DFT results

F-doped silicon oxide (SiOF) with 7 at.% F (amorphous Si36F8O68 model), one HCl molecule, at one cell's bottleneck, in a ring of 10 Si and 10 O atoms, centred 1.74 Å from the nearest atom of the undisturbed glass, closest contact H to O 1.82 Å by PBE0-D3(BJ) on r2SCAN+rVV10 geometries (remark: not checked against measurements; the glass is a bond-switching model) → activation energy for permeation, from the gas phase to the top of the easiest path through the glass 1.06 eV, diffusion barrier (highest point on the lowest-barrier path through the glass, relative to the lowest-energy site) 1.43 eV
BSG oxide with a 4:15 B-to-Si atomic ratio (simulation cell Si30B8O72), one HF molecule, at one cell's bottleneck, in a ring of 6 Si, 2 B and 8 O atoms, centred 2.03 Å from the nearest atom of the undisturbed glass, closest contact H to O 1.54 Å by r2SCAN+rVV10 (remark: not checked against measurements; the glass is a bond-switching model) → activation energy for permeation, from the gas phase to the top of the easiest path through the glass 0.09 eV, diffusion barrier (highest point on the lowest-barrier path through the glass, relative to the lowest-energy site) 0.65 eV, zero-point contribution to the permeation barrier 0.09 eV
amorphous Sc2O3, one Kr atom, at one cell's bottleneck, in a ring of 4 Sc and 4 O atoms, centred 1.62 Å from the nearest atom of the undisturbed glass, closest contact Kr to O 2.41 Å by rev-vdW-DF2 on r2SCAN+rVV10 geometries (remark: not checked against measurements; a learned potential made the glass; bonds of the glass change; a lower path may be missing) → activation energy for permeation, from the gas phase to the top of the easiest path through the glass 5.99 eV, diffusion barrier (highest point on the lowest-barrier path through the glass, relative to the lowest-energy site) 2.99 eV
GeO2 in the amorphous state, one H2O molecule by r2SCAN+rVV10 (remark: not checked against measurements; a learned potential made the glass; in some cells what the saddle joins is unconfirmed, or one of the path's saddles is unconfirmed, so the barrier may be too low, or a lower path may be missing, or the gas only turns or shifts at the saddle) → median permeation activation energy E_P (5 cells, maximum along the most favorable pathway through the glass, measured from the free gas) -0.20 eV, ZPE-corrected E_a for permeation (energy maximum on the lowest-barrier route through the amorphous solid, relative to the free gaseous permeant, median of 5 cells) -0.10 eV, median migration energy E_m of 5 model cells (deepest site to the peak of the lowest-barrier path across the glass) 0.73 eV, ZPVE-corrected diffusion energy barrier (top of the easiest percolation path through the glass, lowest-energy site taken as zero, median over 5 cells) 0.70 eV
TiSi2O6 in the amorphous state, one Kr atom, at one cell's bottleneck, in a ring of 3 Ti, 4 Si and 7 O atoms, centred 2.19 Å from the nearest atom of the undisturbed glass, closest contact Kr to O 2.66 Å by r2SCAN on r2SCAN+rVV10 geometries (remark: not checked against measurements; a learned potential made the glass) → activation energy for permeation, from the gas phase to the top of the easiest path through the glass 2.37 eV
amorphous Si44O66 cell representing SiOₓ at x = 1.5, one HF molecule, at one cell's bottleneck, in a ring of 7 Si and 5 O atoms, centred 2.16 Å from the nearest atom of the undisturbed glass, closest contact H to O 1.61 Å by r2SCAN on r2SCAN+rVV10 geometries (remark: not checked against measurements; the glass is a bond-switching model) → activation energy for permeation, from the gas phase to the top of the easiest path through the glass 0.16 eV, diffusion barrier (highest point on the lowest-barrier path through the glass, relative to the lowest-energy site) 0.61 eV
GeSe in the amorphous state, one H2 molecule, at the bottleneck of one simulation cell, centered 2.11 Å from the nearest atom of the unperturbed glass, shortest guest–host contact H···Se 2.54 Å by PBE0-D3(BJ) on r2SCAN+rVV10 geometries (remark: not checked against measurements; a learned potential made the glass) → activation energy for permeation, from the gas phase to the top of the easiest path through the glass 0.55 eV, diffusion barrier (highest point on the lowest-barrier path through the glass, relative to the lowest-energy site) 0.69 eV
amorphous LaAlO3, one Ar atom, at one cell's bottleneck, in a ring of 3 Al, 2 La and 5 O atoms, centred 1.95 Å from the nearest atom of the undisturbed glass, closest contact Ar to O 2.56 Å by rev-vdW-DF2 on r2SCAN+rVV10 geometries (remark: not checked against measurements; a learned potential made the glass; bonds of the glass change) → activation energy for permeation, from the gas phase to the top of the easiest path through the glass 3.05 eV, diffusion barrier (highest point on the lowest-barrier path through the glass, relative to the lowest-energy site) 2.05 eV